Crystal; Symmetry; Theory; Calculated band gap [eV]
Bi2S2Te; C2/m; HSE06+D3; 1.91
NbNi; P4/mmm, #123; HSE06; 0.00